Relaxed structures from a DFT study of Al on In's site at the In core of the 30° Shockley partial in InP (F-43m)

They can include metastable forms and reference structures, such as a clean host or a free molecule. Learned potentials proposed many of the starting structures, and made any amorphous part.

The defect in the dipole's cell (AlIn287P288), relaxed in r2SCAN:
576
Lattice="22.3452 -20.4671 0.9988 21.172 20.4671 -0.9253 0 0 16.707" pbc="T T T"
P 13.006 9.792 -0.404
In 27.55 7.217 -0.258
P 27.513 9.774 -0.258
In 15.435 10.634 -0.273
In 29.909 10.64 -0.343
P 17.895 6.389 -0.227
P 25.144 6.373 -0.196
In 20.315 7.229 -0.192
P 20.284 9.785 -0.206
In 22.698 10.629 -0.202
P 15.466 13.195 -0.246
P 22.698 13.186 -0.161
In 17.889 14.049 -0.172
In 25.104 14.036 -0.198
In 25.224 3.818 -0.136
P 17.961 16.608 -0.079
P 25.129 16.592 -0.112
In 20.385 17.473 -0.054
In 15.86 0.441 0.034
In 22.942 0.414 0.024
P 13.523 -0.482 0.14
In 28 -2.977 0.235
In 13.549 -3.039 0.294
P 30.531 -7.224 0.392
P 32.981 -3.734 0.37
In 11.179 -6.576 0.484
In 32.951 -6.314 0.484
P 11.228 -4.058 0.495
P 8.737 -7.285 0.62
In 6.346 -3.007 0.74
In 35.421 -2.913 0.846
P 6.393 -0.443 0.875
In 4.059 0.47 0.996
P 42.957 -0.435 1.102
In 40.561 0.429 1.168
P 4.404 3.005 1.249
P 35.629 -0.378 1.272
In 6.857 3.834 1.308
P 6.921 6.39 1.422
In 35.927 3.884 1.482
P 9.976 -0.641 1.634
P 35.972 6.434 1.554
In 9.359 7.208 1.618
P 11.892 2.921 1.72
P 33.524 3.124 1.68
In 31.151 7.281 1.695
P 31.134 9.827 1.726
In 11.795 10.677 1.665
In 14.303 3.827 1.845
P 14.245 6.384 1.765
P 28.766 6.385 1.823
P 16.653 9.788 1.826
In 26.312 10.626 1.838
In 28.845 3.825 1.876
P 21.525 6.378 1.904
In 16.67 7.23 1.852
In 23.938 7.223 1.892
P 23.904 9.78 1.883
In 19.074 10.636 1.881
P 19.09 13.195 1.92
P 26.305 13.182 1.876
In 21.505 14.047 1.937
P 31.266 -0.453 1.978
P 19.186 2.976 1.954
P 26.441 2.971 1.952
In 21.6 3.822 1.968
P 21.564 16.605 2.03
In 23.975 17.47 2.002
P 24.178 -0.44 2.109
In 12.245 0.409 2.143
In 19.348 0.426 2.134
In 26.579 0.417 2.071
In 21.914 -16.619 2.244
P 16.947 -0.429 2.185
P 19.5 -17.477 2.283
P 22.002 -14.061 2.335
In 24.418 -13.211 2.342
In 21.996 -6.392 2.34
P 21.93 -3.836 2.263
In 17.102 -2.983 2.299
In 24.344 -2.991 2.27
In 33.513 0.66 2.33
In 17.201 -13.193 2.398
P 24.444 -10.652 2.372
P 17.203 -10.639 2.427
In 19.61 -9.794 2.376
In 26.865 -9.806 2.417
P 19.584 -7.238 2.358
P 26.857 -7.247 2.385
In 14.753 -6.411 2.446
P 14.709 -3.853 2.408
P 29.234 -3.837 2.357
In 31.654 -2.949 2.395
In 29.279 -6.394 2.461
In 9.964 -3.108 2.478
P 31.728 -10.683 2.562
In 12.383 -9.84 2.555
P 12.361 -7.286 2.604
P 34.163 -7.215 2.6
In 7.533 -6.437 2.717
In 36.597 -6.392 2.828
P 7.559 -3.885 2.778
In 7.824 0.429 2.805
P 36.657 -3.831 2.919
In 39.105 -3.004 3.02
P 2.971 -0.437 3.103
P 39.372 -0.456 3.241
In 0.581 0.438 3.163
In 36.982 0.379 3.35
P 8.132 2.929 3.38
P 37.092 2.965 3.552
In 10.591 3.726 3.747
P 10.584 6.31 3.729
In 34.777 7.262 3.66
In 32.384 3.986 3.796
P 32.347 6.514 3.79
In 13.001 7.215 3.835
P 13.005 9.789 3.773
In 29.929 10.654 3.827
In 27.56 7.234 3.913
P 27.527 9.791 3.916
In 15.43 10.642 3.903
P 15.453 13.206 3.93
P 15.528 2.97 3.971
P 30.04 2.967 3.96
In 17.956 3.818 4.028
In 25.227 3.822 4.034
P 17.889 6.375 3.952
P 25.154 6.379 3.977
In 20.309 7.224 3.987
P 20.286 9.783 3.971
In 22.701 10.634 3.975
P 22.714 13.194 4.014
In 17.879 14.045 4.012
In 25.124 14.051 3.979
In 30.125 0.388 4.106
P 22.822 2.972 4.063
P 17.942 16.603 4.116
P 25.189 16.614 4.062
In 20.362 17.467 4.129
P 27.734 -0.451 4.198
P 20.584 -0.436 4.207
In 15.661 0.424 4.236
In 22.979 0.42 4.189
P 23.116 -17.47 4.332
In 25.54 -16.611 4.341
In 20.722 -2.988 4.346
In 18.312 -16.627 4.396
P 25.626 -14.055 4.435
In 20.795 -13.208 4.43
P 23.209 -7.242 4.436
In 18.379 -6.395 4.449
P 18.32 -3.84 4.38
P 25.565 -3.846 4.378
In 27.985 -2.993 4.42
P 13.222 -0.438 4.369
P 18.389 -14.064 4.474
In 28.051 -13.209 4.502
P 20.813 -10.648 4.463
P 28.091 -10.646 4.517
In 16.003 -9.801 4.526
In 23.227 -9.8 4.457
P 15.977 -7.249 4.519
In 25.628 -6.401 4.463
P 32.992 -3.727 4.544
In 13.477 -2.99 4.475
P 13.605 -10.661 4.62
In 30.519 -9.795 4.63
P 30.534 -7.222 4.569
In 11.119 -6.371 4.667
In 32.953 -6.31 4.66
P 11.061 -3.777 4.687
P 8.734 -7.26 4.795
In 6.433 -2.999 4.908
In 35.458 -2.964 5.023
P 6.735 -0.439 4.998
In 4.289 0.429 5.139
In 33.596 0.653 5.128
P 42.88 -0.441 5.295
In 40.49 0.43 5.376
P 4.435 2.984 5.414
P 35.844 -0.465 5.486
In 6.877 3.816 5.465
P 6.931 6.379 5.585
In 35.956 3.892 5.679
P 35.981 6.441 5.739
In 9.363 7.207 5.787
In 11.794 10.677 5.84
P 11.841 2.886 5.926
P 33.567 3.105 5.855
P 14.23 6.361 5.946
In 31.141 7.297 5.896
P 31.13 9.84 5.91
In 14.274 3.796 6.033
In 28.819 3.83 6.028
P 28.759 6.39 5.998
In 16.658 7.219 6.027
P 16.649 9.78 5.997
In 26.313 10.618 6.015
P 19.196 2.976 6.128
P 26.422 2.97 6.13
In 21.61 3.822 6.145
P 21.529 6.377 6.079
In 23.942 7.22 6.066
P 23.904 9.776 6.059
In 19.071 10.63 6.057
P 19.092 13.189 6.095
P 26.3 13.174 6.058
In 21.508 14.046 6.108
P 31.473 -0.381 6.181
P 21.571 16.605 6.197
In 23.981 17.479 6.16
P 16.97 -0.436 6.282
P 24.151 -0.445 6.302
In 19.366 0.426 6.269
In 26.542 0.416 6.273
In 21.914 -16.614 6.432
P 21.926 -3.838 6.45
P 19.504 -17.478 6.479
P 21.999 -14.056 6.514
In 24.412 -13.198 6.52
P 24.446 -10.641 6.549
P 19.583 -7.236 6.543
In 21.995 -6.393 6.522
P 14.711 -3.858 6.535
P 29.261 -3.815 6.531
In 17.103 -2.989 6.455
In 24.339 -2.995 6.453
In 17.208 -13.188 6.575
P 17.205 -10.634 6.612
In 19.612 -9.791 6.557
In 26.869 -9.796 6.597
P 26.867 -7.236 6.562
In 14.76 -6.414 6.606
In 29.291 -6.377 6.637
In 31.683 -2.905 6.571
In 12.103 0.401 6.565
P 31.728 -10.685 6.736
In 12.378 -9.83 6.701
P 12.363 -7.281 6.698
P 34.161 -7.216 6.778
In 7.529 -6.454 6.905
In 9.93 -3.11 6.918
In 36.594 -6.396 7.02
P 7.529 -3.906 6.998
P 36.644 -3.838 7.132
In 39.084 -2.989 7.211
P 3.001 -0.425 7.193
In 7.682 0.445 7.231
In 0.604 0.439 7.283
P 39.308 -0.437 7.466
In 36.916 0.458 7.613
P 8.089 2.965 7.58
P 9.933 -0.634 7.742
P 37.093 3.013 7.783
In 34.764 7.276 7.839
In 10.56 3.745 7.942
In 32.368 3.906 7.945
P 10.575 6.324 7.908
P 13.005 9.791 7.949
P 32.354 6.459 7.957
In 12.996 7.219 8.011
In 29.911 10.64 8.012
P 15.557 2.976 8.143
P 30.004 3.002 8.128
P 17.896 6.389 8.127
In 27.553 7.216 8.097
P 20.285 9.784 8.148
P 27.516 9.773 8.097
In 15.434 10.633 8.079
P 15.466 13.195 8.105
In 30.182 0.454 8.212
P 22.82 2.969 8.247
In 17.971 3.837 8.198
In 25.229 3.817 8.223
P 25.146 6.373 8.158
In 20.315 7.228 8.162
In 22.699 10.629 8.151
P 22.699 13.186 8.192
In 17.889 14.05 8.186
In 25.105 14.035 8.155
P 25.13 16.591 8.241
P 27.788 -0.434 8.345
P 17.96 16.608 8.284
In 20.384 17.474 8.301
P 20.538 -0.431 8.394
In 15.86 0.442 8.388
In 22.944 0.415 8.378
P 23.123 -17.471 8.511
In 25.549 -16.614 8.504
In 20.704 -2.984 8.524
P 13.523 -0.482 8.494
In 18.323 -16.617 8.589
P 25.629 -14.057 8.601
In 20.799 -13.204 8.611
P 20.82 -10.645 8.64
In 23.232 -9.797 8.637
P 23.217 -7.239 8.613
In 18.365 -6.39 8.629
In 25.635 -6.394 8.639
P 18.296 -3.832 8.56
P 25.578 -3.837 8.553
In 13.55 -3.039 8.649
In 27.998 -2.979 8.589
P 18.393 -14.057 8.653
In 28.058 -13.221 8.669
P 28.091 -10.656 8.692
In 15.987 -9.796 8.705
P 15.957 -7.239 8.701
P 30.53 -7.226 8.746
P 32.979 -3.736 8.723
P 13.578 -10.634 8.799
In 30.518 -9.8 8.805
In 11.181 -6.578 8.842
In 32.951 -6.317 8.839
P 11.229 -4.06 8.85
P 8.739 -7.285 8.974
In 6.347 -3.007 9.093
In 35.418 -2.914 9.21
P 6.393 -0.443 9.228
In 4.059 0.47 9.35
P 42.955 -0.434 9.459
In 40.56 0.432 9.528
P 4.404 3.005 9.601
P 35.625 -0.379 9.651
In 6.857 3.834 9.66
P 6.921 6.39 9.776
In 35.928 3.886 9.913
P 35.972 6.436 9.911
P 9.977 -0.642 9.986
P 33.522 3.13 10.034
In 9.359 7.207 9.971
In 11.795 10.675 10.019
P 11.892 2.92 10.072
P 14.244 6.384 10.118
In 31.15 7.285 10.054
P 31.133 9.83 10.084
In 14.303 3.827 10.198
P 28.767 6.385 10.181
In 16.67 7.23 10.205
In 23.938 7.223 10.246
P 16.654 9.788 10.178
P 23.904 9.779 10.236
In 19.074 10.636 10.235
In 26.313 10.625 10.191
P 26.306 13.182 10.229
P 31.265 -0.454 10.335
P 19.186 2.976 10.307
P 26.444 2.971 10.316
In 21.6 3.822 10.322
In 28.849 3.824 10.252
P 21.526 6.377 10.257
P 19.091 13.195 10.276
In 21.506 14.047 10.29
In 26.583 0.416 10.427
P 21.565 16.605 10.384
In 23.976 17.469 10.355
P 16.947 -0.428 10.539
P 24.18 -0.44 10.464
In 12.245 0.409 10.497
In 19.348 0.426 10.488
In 21.913 -16.618 10.615
P 21.931 -3.836 10.617
In 24.345 -2.991 10.625
P 19.499 -17.476 10.676
P 22.002 -14.06 10.691
In 24.418 -13.211 10.697
P 24.444 -10.651 10.727
In 19.611 -9.793 10.73
P 19.585 -7.237 10.712
P 26.856 -7.247 10.74
In 21.997 -6.391 10.694
P 29.233 -3.838 10.711
In 17.103 -2.983 10.654
In 31.652 -2.951 10.748
In 33.503 0.668 10.687
In 17.201 -13.192 10.751
P 17.203 -10.638 10.78
In 26.865 -9.806 10.772
In 14.753 -6.41 10.803
In 29.278 -6.395 10.815
P 14.709 -3.852 10.764
In 9.964 -3.108 10.832
P 31.727 -10.684 10.916
In 12.384 -9.84 10.929
P 12.361 -7.285 10.967
P 34.163 -7.217 10.955
In 7.534 -6.438 11.07
P 7.56 -3.886 11.131
In 36.598 -6.397 11.182
In 7.826 0.429 11.157
P 36.657 -3.838 11.274
In 39.097 -2.99 11.376
P 2.973 -0.438 11.457
In 0.583 0.438 11.519
P 39.351 -0.436 11.598
In 36.964 0.417 11.735
P 8.134 2.929 11.732
In 34.788 7.228 12.037
P 37.022 3.015 12.055
In 10.592 3.726 12.099
P 10.585 6.31 12.082
P 32.346 6.516 12.147
P 13.006 9.789 12.127
In 32.42 3.989 12.169
In 13.001 7.215 12.188
In 29.926 10.655 12.184
P 15.527 2.97 12.324
P 30.07 2.972 12.329
P 17.888 6.375 12.306
P 25.153 6.379 12.331
In 20.308 7.224 12.34
In 27.558 7.235 12.269
P 20.286 9.782 12.324
P 27.525 9.792 12.271
In 15.432 10.64 12.256
In 22.701 10.634 12.328
P 15.455 13.203 12.284
In 25.124 14.051 12.332
P 22.82 2.971 12.418
In 17.955 3.818 12.381
In 25.224 3.822 12.391
P 22.715 13.194 12.367
In 17.878 14.052 12.365
P 25.19 16.614 12.415
In 22.978 0.419 12.543
In 30.133 0.391 12.467
P 17.939 16.612 12.468
In 20.362 17.467 12.482
P 20.583 -0.438 12.561
P 27.741 -0.448 12.554
In 15.661 0.424 12.59
P 23.126 -17.472 12.692
In 25.547 -16.611 12.696
P 18.318 -3.844 12.735
P 25.567 -3.844 12.733
In 20.721 -2.991 12.701
P 13.221 -0.438 12.723
In 18.271 -16.626 12.778
P 18.386 -14.065 12.827
P 25.628 -14.054 12.789
In 20.793 -13.21 12.785
P 20.811 -10.65 12.817
In 23.225 -9.8 12.812
P 23.208 -7.243 12.79
In 18.377 -6.399 12.804
In 25.628 -6.4 12.817
In 13.476 -2.99 12.83
In 27.987 -2.991 12.775
In 28.052 -13.208 12.855
P 28.091 -10.646 12.872
In 16.001 -9.809 12.882
P 15.975 -7.256 12.874
P 30.532 -7.222 12.923
P 32.987 -3.73 12.897
P 13.61 -10.689 12.986
In 30.519 -9.795 12.984
In 11.117 -6.368 13.025
In 32.952 -6.313 13.014
P 11.06 -3.775 13.043
P 8.733 -7.259 13.15
In 6.434 -2.999 13.261
In 35.452 -2.976 13.373
P 6.738 -0.439 13.352
In 4.292 0.429 13.492
In 33.614 0.694 13.486
P 42.878 -0.44 13.648
In 40.489 0.433 13.729
P 35.83 -0.483 13.841
P 4.442 2.984 13.768
In 6.881 3.817 13.818
P 6.933 6.38 13.939
Al 35.944 3.896 14.046
P 35.979 6.29 14.088
In 9.364 7.207 14.14
P 33.707 3.161 14.203
In 11.795 10.676 14.194
P 11.841 2.886 14.28
P 14.23 6.361 14.3
In 31.14 7.295 14.253
P 31.128 9.838 14.265
In 14.274 3.796 14.387
In 28.824 3.83 14.383
P 21.527 6.376 14.432
P 28.758 6.39 14.352
In 16.658 7.218 14.381
In 23.94 7.221 14.419
P 16.649 9.78 14.352
P 23.902 9.777 14.412
In 19.07 10.63 14.409
In 26.31 10.62 14.368
P 19.093 13.19 14.445
P 26.298 13.175 14.412
P 31.492 -0.36 14.539
P 19.192 2.975 14.481
P 26.426 2.97 14.484
In 21.605 3.821 14.497
In 21.508 14.046 14.461
P 21.572 16.605 14.548
In 23.982 17.479 14.512
P 16.969 -0.438 14.635
In 19.364 0.425 14.622
In 26.541 0.416 14.626
P 24.15 -0.446 14.656
P 19.509 -17.477 14.832
In 21.918 -16.613 14.784
P 21.924 -3.843 14.803
In 17.102 -2.991 14.809
In 24.338 -2.997 14.806
P 22 -14.055 14.867
In 17.181 -13.226 14.928
In 24.413 -13.197 14.874
P 24.447 -10.639 14.902
In 19.599 -9.809 14.911
P 19.576 -7.249 14.897
P 26.87 -7.232 14.916
In 21.989 -6.4 14.875
P 14.71 -3.861 14.889
P 29.269 -3.806 14.884
In 31.692 -2.89 14.925
In 12.103 0.401 14.918
P 17.191 -10.665 14.965
In 26.87 -9.793 14.951
In 14.758 -6.417 14.959
In 29.295 -6.37 14.991
P 31.729 -10.685 15.09
In 12.379 -9.838 15.055
P 12.362 -7.287 15.052
P 34.161 -7.217 15.131
In 7.527 -6.453 15.259
In 9.928 -3.106 15.271
In 36.595 -6.4 15.373
P 7.528 -3.905 15.352
P 36.645 -3.843 15.481
P 3.003 -0.426 15.545
In 39.077 -2.978 15.562
In 0.607 0.438 15.634
In 7.682 0.446 15.586
P 39.292 -0.422 15.817
In 36.901 0.492 15.937
P 8.089 2.966 15.935
P 37.027 3.067 15.993
P 9.932 -0.632 16.097
In 34.775 7.238 16.168
In 10.56 3.745 16.297
In 32.405 3.896 16.275
P 10.575 6.324 16.262
P 32.356 6.45 16.307
In 12.997 7.219 16.365
P 15.556 2.975 16.497
P 30.029 3.004 16.47
In 30.182 0.456 16.564
P 22.816 2.967 16.598
In 17.97 3.837 16.552
P 20.536 -0.434 16.747
P 27.788 -0.432 16.697
P 23.133 -17.473 16.857
In 18.291 -16.616 16.917
In 25.556 -16.613 16.855
P 18.295 -3.837 16.913
P 25.58 -3.837 16.906
In 20.702 -2.986 16.877
P 18.39 -14.058 17.007
P 25.631 -14.056 16.954
In 20.796 -13.206 16.963
In 28.06 -13.22 17.022
P 28.092 -10.655 17.045
P 20.817 -10.648 16.994
In 23.23 -9.797 16.989
P 23.216 -7.24 16.966
In 18.362 -6.395 16.981
In 25.635 -6.393 16.992
P 13.582 -10.665 17.141
In 15.983 -9.805 17.055
P 15.955 -7.247 17.053
In 30.518 -9.798 17.158
